- IrAl(110) slab with Al/Ir termination and an AlF adsorbate layer, in-plane cell area 1.02 nm²: rev-vdW-DF2 (remark: the surface itself rearranges; at best metastable in rev-vdW-DF2) work function (12.7 per nm²) 4.55 eV
- nickel monoaluminide (No. 221), unsupported 0.74-nm-thick nanosheet with (111) faces, made, 9 atomic planes, Al termination on each side, ordered H adsorption on the top surface at 7.1 atoms nm⁻²: RPBE on rescaled r²SCAN geometries (remark: this method missed its lab check on elements' work functions) work function (mean of the top and bottom faces) 4.11 eV
- an adlayer of atomic O on W(110), 1.14 nm² cell: rev-vdW-DF2 (remark: the surface itself rearranges; lies above a mixture of thinner and denser layers in rev-vdW-DF2; may be far too high, as forms that rebuild the surface were set aside) work function (15.8 per nm²) 6.52 eV, mean Bader charge per adsorbate (15.8 per nm²) -1.02 e
- Cu(110) + 2.8 S/nm² (adsorbed on the bare surface), surface area of 0.72 nm² per cell: RPBE//r²SCAN+rVV10 (remark: r2SCAN+rVV10 missed its lab check on level shifts) work function 4.68 eV, change in work function from the unmodified surface 0.39 eV